DFT results

| Compound | Space group | Theory | Average nearest-neighbor distance around Se (CN = 3) [Å] | Average nearest-neighbor distance around S (CN = 3) [Å] |
|---|---|---|---|---|
| KLi2SbSe3S | Cm | r2SCAN meta-GGA | 2.603 | 2.471 |